DFT results

At the r2SCAN level, BaCaZnS3 [Cmcm] shows a distance to the next valence band of 0.00 eV. At the r2SCAN+rVV10 level, K2TbTmS4 [P2/m] shows a distance to the next valence band of 0.00 eV.